Crystal, Space group, Case, Method, Remark, Result
Hf₆N₇Ti, "R-3m, #166", -, r²SCAN, -, heat of formation -1.88 eV atom⁻¹
La₃Pt₂, "R-3, #148", "neutral vacancy on the lanthanum sublattice (10-fold site), lanthanum-rich, 30 atoms/cell", r²SCAN, doubtful: a label or description may not fit the structure that was computed, defect formation enthalpy ΔHf 0.69 eV
As₄GaIn₇Sb₄, "Pm, #6", "silicon on the arsenic site (site 1 of 4), 1 in every 8 substituted", HSE06, -, calculated ε(lowest unoccupied) − ε(highest occupied) 0.000 eV
double perovskite strontium aluminum niobate, -, "cadmium on the niobium site, 1 in every 4 substituted", r²SCAN, -, total magnetic moment per cell 3 μ_B; highest spin moment of any atom 0.287 μ_B
Ba₅Ga₅Sn, "P-6m2, #187", "mercury on the gallium site (3-fold site), 1 in every 20 substituted", PBEsol, -, mean density of states in a window of roughly ±0.4 eV centred on EF 0.420 states/eV per atom
AgCs₂NbSe₄, "Fddd, #70", "tungsten on the niobium site, 1 in every 4 substituted", LDA, doubtful: it includes the strain energy of another functional's geometry, substitution energy 2.78 eV
CdSTe₂Zn₂, "P3m1, #156", -, HSE06, -, calculated largest energy gap near the Fermi level 1.601 eV; calculated ε(lowest unoccupied) − ε(highest occupied) 1.601 eV
CaCo4As2, P42/mnm, -, HISS, -, mean density of states in a window of roughly ±0.4 eV centred on EF 0.308 states/eV per atom; spin polarization around the Fermi energy -29.84 %
Cl₆KRb₂Rh(10-10) slab, "P-3m1, #164", 12.1-Å-thick slab, mTASK, -, valence band maximum below the vacuum level 5.34 eV
Mg₄N₈Ta₃Ti, "R-3m, #166", "neutral vacancy on the tantalum sublattice, relative to the pure elements, supercell of 32 atoms", PBEsol, -, defect formation enthalpy ΔHf 5.18 eV
Ti2Pd2InGa, P-6m2, "Zr substituting for Ti, 1 in 12", MS1, -, mean density of states in a window of roughly ±0.4 eV centred on EF 0.647 states/eV per atom
Mo₂O₈V, "P-3m1, #164", -, rev-vdW-DF2, -, total magnetic moment per atom 0.09 μB per atom